The point defect Mn_Si in monoclinic Pt3Si (sublattice concentration 1/8) was studied in SevenNet-l3i5 (machine-learned potential), where its ΔE_sub equals 1.13 eV. Within rVV10, the point defect Cl_Se (site 3 of 4) in trigonal GeSb4Se7 (P-3m1) (sublattice concentration 1/28) is found to have a ΔE_sub of -0.29 eV. The point defect Ga_Hg in orthorhombic CsLiHgSe2 (Cmme) (sublattice concentration 1/6) was studied in DFT-PBEsol, where its ΔE_sub equals 0.54 eV. Within PET-OMat-S+D3(BJ) (machine-learned potential), the point defect Cd_Ga in rhombohedral LaGaO3 (R-3c) (sublattice concentration 1/6) is found to have a ΔE_sub of 4.07 eV. Within DFT-r2SCAN, the point defect Sr_La (next to 4 Al and 7 Ga) in triclinic La3Ga3Al (P-1) (sublattice concentration 1/12) (remark: doubtful: the cells may differ in a second way, such as a distortion that only some of them made, so their differences needn't come from the stated change) is found to have a ΔE_sub of 0.45 eV. The point defect Au_Ni in tetragonal HfNiSi2 (P4/nmm) (sublattice concentration 1/8) was studied in DFT-HSE06 (remark: doubtful: it includes the strain energy of another functional's geometry), where its ΔE_sub equals 1.62 eV. Within DFT-HSE06, the point defect Pt_Ir in monoclinic La2Ir2Ni (C2/m) (sublattice concentration 1/12) (remark: doubtful: it includes the strain energy of another functional's geometry) is found to have a ΔE_sub of -0.92 eV. The point defect Ge_Bi in rhombohedral Sr3Bi2Se6 (R-3m) (sublattice concentration 1/6) was studied in r2SCAN+D3(BJ), where its ΔE_sub equals 1.30 eV. Within rev-vdW-DF2, the point defect Zn_Si in cubic IrNiSi (F-43m) (sublattice concentration 1/8) (remark: doubtful: it includes the strain energy of another functional's geometry) is found to have a ΔE_sub of 2.66 eV. Cu substituting for Au in HfAuIn (Cmcm) (1 in 10) was studied in DFT-r2SCAN, where its ΔE_sub equals 0.91 eV. The point defect Zn_Al (site 1 of 5) in monoclinic In2Al5As6Sb (Cm) (sublattice concentration 1/10) was studied in DFT-HSE06, where its ΔE_sub equals 1.38 eV. Within DFT-PBEsol, the point defect Ta_Bi in tetragonal Y2BiO2 (I4/mmm) (sublattice concentration 1/5) is found to have a ΔE_sub of 4.82 eV. The point defect Hg_In in orthorhombic Pd3In (Pmmn) (sublattice concentration 1/8) was studied in r2SCAN+rVV10, where its ΔE_sub equals 1.23 eV. Within SG4, I substituting for Te in Sc6OsTe2 (P-62m) (1 in 6) (remark: doubtful: it includes the strain energy of another functional's geometry) is found to have a ΔE_sub of 1.22 eV. Within DFT-r2SCAN, the point defect B_Si in tetragonal Hg2SiTe4 (I-4) (sublattice concentration 1/5) is found to have a ΔE_sub of 1.58 eV. Within DFT-HSE06, the point defect Fe_Ta in trigonal TaSi2 (P3212) (sublattice concentration 1/9) (remark: doubtful: it includes the strain energy of another functional's geometry) is found to have a ΔE_sub of 3.35 eV.